First-principles data

With r2SCAN, we obtain for SrMgCdN2 in #107 a lowest optical phonon at the zone centre (negative if imaginary) of -201.6 cm⁻¹.
Calculations on Mg6NbV2Pb3 in #12 (cell parameters taken from Mg6Ti2NbPb3) with r2SCAN yield a net moment of 0.32 μB per atom.
With mBEEF, we obtain for PtAg2In in #119 an energy of formation of -0.19 eV per atom.
With SevenNet-l3i5 (machine-learned potential), we obtain for ordered Mg0.2Zn0.8O in #82 (remark: without LO-TO splitting) a top optical phonon of 523 cm⁻¹.
Calculations on Tl6MoO12 in R-3 with r2SCAN+rVV10 yield a mean electron mass of 0.18 electron masses.
Calculations on LuZrZnCd in I4/mmm with PET-MAD-S 1.6 (machine-learned potential) yield an elastic constant C44 of 45.27 GPa, a Poisson's ratio (Hill average) of 0.358, a longitudinal speed of sound in a polycrystal of 3.543 km/s, a transverse speed of sound in a polycrystal of 1.668 km/s and an elastic Debye temperature of 201.7 K.
Calculations on ordered Mo0.75W0.25O3 in #1 (under biaxial strain of +3% in the (001) plane, other dimensions fixed) with AM05 yield a theoretical band gap of 1.43 eV.
With HSE03, we obtain for γ-molybdenum monocarbide in #187 (-2% (0001) biaxial strain) a lowest optical phonon at the zone centre (negative if imaginary) of 554.5 cm⁻¹.
With r2SCAN, we obtain for YLuV2Se8 in I-4 a hole mass (harmonic mean over directions) of 1.084 m_e and a highest zone-centre vibration of the computed cell of 347.8 cm⁻¹.
With PET-OMat-S (machine-learned potential), we obtain for NaLiHg2I6 in #8 an energy of formation of -0.78 eV per atom.
Calculations on ordered Mg0.75Zn0.25Te in #215 (under biaxial strain of +4.5% in the (111) plane, other dimensions fixed) with PBEsol yield a theoretical band gap of 1.40 eV.
With PBEsol, we obtain for Ca2AuAs in #225 an energy of formation of -0.96 eV per atom.
Calculations on β-gallium oxide in #12 (uniaxial strain ∥ [010]: -2%) with PBEsol yield an energy relative to the unstrained cell of 3.633 meV/atom and a uniaxial stress, positive in tension of -5.560 GPa.
With HSE06+BSE, we obtain for Ba2LuAsO6 in #225 a refractive index at 589 nm with excitons of 2.080.
Calculations on w-boron arsenide (+0.5% (10-10) biaxial strain) with HSE06 yield a theoretical band gap of 1.74 eV. Measurements on unstrained BAs (zincblende, F-43m) find a band gap of 1.82 eV.
Calculations on SrAu2ZnSn in #119 with PET-MAD-S 1.6 (machine-learned potential) yield an elastic constant C44 of 23.47 GPa, a Poisson's ratio (Hill average) of 0.383, a longitudinal speed of sound in a polycrystal of 3.138 km/s, a transverse speed of sound in a polycrystal of 1.365 km/s and an elastic Debye temperature of 160.7 K.
With LDA, we obtain for KLiZnS2 in I-4m2 a volume of 18.9 Å³ per atom.
With Stillinger-Weber (force field), we obtain for Zn5S2Se2Te in R3m a lowest optical phonon at the zone centre (negative if imaginary) of 46.76 cm⁻¹.
Calculations on MnFeAuAl3 in #139 with HSE06 (remark: doubtful: it relaxed to a cell whose proportions differ from the given one's by over 8%) yield a net moment of 1.00 μB per atom.
With HSE06, we obtain for LiLa2C3O9F in #187 a theoretical band gap of 5.88 eV.
Calculations on BaGaPO in #156 with PET-MAD-S 1.6 (machine-learned potential) yield a volume of 21.5 Å³ per atom.
With HSE06, we obtain for pyrite-type ruthenium disulfide in #205 (6 GPa) a theoretical band gap of 1.74 eV. Experiment gives RuS2 (pyrite, Pa-3) a band gap of 1.25 eV (n-type).
Calculations on Na2YAuI5Br in #1 with HSE06 yield an energy of formation of -1.35 eV per atom.
With HSE06, we obtain for VTiCN in #129 a theoretical band gap of 0.00 eV.